DFT results

Zr3Nb2N5 [C2/m], (100) surface, 9.2 Å film | r2SCAN | electronic density of states near the Fermi level (within about 0.2 eV) 0.447 states/eV per atom